Calculated properties

crystal  space group  system  method  remark  result
stetindite (CeSiO4)  -  conduction electrons  r2SCAN+SOC  The undoped crystal's own electrons and holes change the coefficient by 10 μV/K or more up to 10¹⁸ per cm³ at 900 K, and the second set's often at heavier doping and lower temperature too. Those values hang on the gap, and on giving electrons and holes the same relaxation time. r2SCAN usually makes a gap too narrow. HSE06 gives these bands a gap of 3.09 eV; The electrons are so heavy that they may hop rather than move in bands, which the calculation assumes  thermoelectric power (TEP) at 300 K with doping of 1e+18 per cubic centimetre -852 uV/K; thermoelectric power (TEP) at 300 K with doping of 1e+19 per cubic centimetre -653 uV/K; thermoelectric power (TEP) at 300 K with doping of 1e+20 per cubic centimetre -455 uV/K; thermoelectric power (TEP) at 300 K with doping of 1e+21 per cubic centimetre -256 uV/K
Mg4MnO5  C2/m  -  r2SCAN+U and HSE06  -  highest polar longitudinal optical phonon frequency 691 1/cm
NaBaP  P-62m  at 600 K  r2SCAN+rVV10  -  cubic anharmonicity of the forces at classical thermal amplitudes as a percentage of the harmonic term 26; Γ_4ph as a percentage of Γ_total for heat-carrying phonons 11; off-diagonal contribution to lattice thermal conductivity in percent 15
HgGeSe  Pmn21  -  r2SCAN+SOC  The undoped crystal's own electrons and holes change the coefficient by 10 μV/K or more up to 10¹⁹ per cm³ at 600 K and up to 10²⁰ at 900 K, and the second set's often at heavier doping and lower temperature too. Those values, of which some even have their sign reversed, hang on the gap, and on giving electrons and holes the same relaxation time. r2SCAN usually makes a gap too narrow. HSE06 gives these bands a gap of 0.45 eV  intrinsic Seebeck coefficient at 300 K -212 uV/K; intrinsic Seebeck coefficient at 600 K -127 uV/K; intrinsic Seebeck coefficient at 900 K -105 uV/K